hexagonal BaPtSn (space group P-6m2) | OFR2 | calculated electronic band gap 0.00 eV
monoclinic Tl2HfZrS4Cl2 (space group Pm) | PBEsol | calculated electronic band gap 0.98 eV
orthorhombic TiNbCN (space group Pmma) | r2SCAN+rVV10 | calculated electronic band gap 0.00 eV
hexagonal KAgF2 (space group P63/mmc), +1.5% biaxial strain in the (11-20) plane | LDA (VWN) | calculated electronic band gap 1.36 eV
hexagonal Ti4InSiN2 (space group P-6m2) | r2SCAN | calculated electronic band gap 0.00 eV
Sb4S5 (space group P21), at 1 GPa | HSE06+D3(BJ) | calculated electronic band gap 1.83 eV
hexagonal Pt3Au (space group P-6m2) | HSE06 | calculated electronic band gap 0.00 eV
Mg3In (space group P63/mmc), on the lattice of Ti3In | HISS | calculated electronic band gap 0.00 eV; vs experimental value: unstrained Mg3In (AuCu3 type, Pm-3m): band gap 0 eV (a metal, no gap)